DFT results

CuMgCoF6 (C2/c) | r2SCAN+U | electron effective mass mn* (density of states) 7.6 mₑ | NC (300 K) 5.3e+20 cm⁻³ | energy distance to the next-lowest conduction band with the same spin orientation 0.01 eV | energy of the opposite-spin conduction band minimum above the CBM 2.64 eV | mh* 11 mₑ | hole density-of-states effective mass 8.2 mₑ
C8H17N5O5Zn (C2) | r2SCAN+rVV10 | electron effective mass mn* (density of states) 13 mₑ | NC (300 K) 1.1e+21 cm⁻³ | energy separation to the next conduction band 0.03 eV | mh* 6.7 mₑ | hole density-of-states effective mass 7.3 mₑ | effective density of states in the valence band at 300 K 5e+20 cm⁻³
Pb(SH)Br (C2/m) | r2SCAN+rVV10 | electron effective mass mn* (density of states) 0.81 mₑ | NC (300 K) 1.8e+19 cm⁻³ | energy separation to the next conduction band 0.98 eV | mh* 1.2 mₑ | hole density-of-states effective mass 4.7 mₑ | effective density of states in the valence band at 300 K 2.5e+20 cm⁻³
In7Se10 (R32) | r2SCAN+rVV10 | electron effective mass mn* (density of states) 0.21 mₑ | NC (300 K) 2.4e+18 cm⁻³ | energy separation to the next conduction band 0.80 eV | mh* 4.3 mₑ | hole density-of-states effective mass 6.9 mₑ | effective density of states in the valence band at 300 K 4.5e+20 cm⁻³
RbPbTmBr6 (P312) | r2SCAN+rVV10 | electron effective mass mn* (density of states) 2.3 mₑ | NC (300 K) 8.9e+19 cm⁻³ | energy separation to the next conduction band 0.09 eV | mh* 6.5 mₑ | hole density-of-states effective mass 6.8 mₑ | effective density of states in the valence band at 300 K 4.4e+20 cm⁻³
RbCeGaS4 (P21/m) | r2SCAN+rVV10 | electron effective mass mn* (density of states) 26 mₑ | NC (300 K) 3.3e+21 cm⁻³ | energy separation to the next conduction band 0.00 eV | mh* 0.66 mₑ | hole density-of-states effective mass 1.2 mₑ | effective density of states in the valence band at 300 K 3.4e+19 cm⁻³
CaAg2Te2 (P-3m1) | r2SCAN+rVV10 | electron effective mass mn* (density of states) 0.16 mₑ | NC (300 K) 1.6e+18 cm⁻³ | energy separation to the next conduction band 1.04 eV | mh* 0.53 mₑ | hole density-of-states effective mass 1.0 mₑ | effective density of states in the valence band at 300 K 2.7e+19 cm⁻³
GdAuSe2 (P-421m) | DFT (r2SCAN) | electron effective mass mn* (density of states) 0.23 mₑ | NC (300 K) 2.8e+18 cm⁻³ | energy distance to the next-lowest conduction band with the same spin orientation 0.85 eV | mh* 0.67 mₑ | hole density-of-states effective mass 0.86 mₑ | effective density of states in the valence band at 300 K 2e+19 cm⁻³
C16H2Br2F10N4 (P-1) | r2SCAN+rVV10 | electron effective mass mn* (density of states) 12 mₑ | NC (300 K) 1e+21 cm⁻³ | energy separation to the next conduction band 1.01 eV | mh* 3.0 mₑ | hole density-of-states effective mass 5.8 mₑ | effective density of states in the valence band at 300 K 3.5e+20 cm⁻³
Na2Hg2PoO6 (C2/m) | DFT (r2SCAN) | electron effective mass mn* (density of states) 0.91 mₑ | NC (300 K) 2.2e+19 cm⁻³ | energy separation to the next conduction band 2.56 eV | mh* 4.2 mₑ | hole density-of-states effective mass 10 mₑ | effective density of states in the valence band at 300 K 8.4e+20 cm⁻³
CsTiF5 (Immm) | DFT (r2SCAN) | electron effective mass mn* (density of states) 11 mₑ | NC (300 K) 9.4e+20 cm⁻³ | energy separation to the next conduction band 0.12 eV | hole density-of-states effective mass 39 mₑ | effective density of states in the valence band at 300 K 6e+21 cm⁻³ | energy separation between the two highest valence bands 0.28 eV
C11H18O3 (P21) | r2SCAN+rVV10 | electron effective mass mn* (density of states) 3.4 mₑ | NC (300 K) 1.6e+20 cm⁻³ | energy separation to the next conduction band 0.28 eV | mh* 7.0 mₑ | hole density-of-states effective mass 5.8 mₑ | effective density of states in the valence band at 300 K 3.5e+20 cm⁻³